Formula & System & Functional & Harmonic wavenumber of the band's lowest mode [cm-1] & Harmonic wavenumber of the band's highest mode [cm-1] \\
\hline
otherwise H-terminated Si(110) & band of the Si-H stretch of SiH bonded to three Si (3 modes per cell) at the reacting site before the step SiH2Cl* → SiH* + HCl(g) (at two bonded surface atoms (Si-SiH2Cl and Si-H)), in-plane cell area of 1.3 nm² & r2SCAN+rVV10 & 2133 & 2170 \\